Task: estimate the r2SCAN+rVV10 result for a Ti atom (bonded to 4 Cl, and to 2 N of the surface) of intact adsorbed TiCl4 on AlN(10-10), with one NH2 on each top Al and one H on each top N (coverage 1.08 per nm²).
Answer: shortest Ti–Cl bond length 2.24 angstrom, Ti-Cl bond length (max) 2.34 angstrom, shortest Ti(adsorbate)–N(surface) bond length 2.23 angstrom, Ti-N bond length to surface (max) 2.25 angstrom and vertical position with respect to the top non-H surface atom prior to adsorption 1.7 angstrom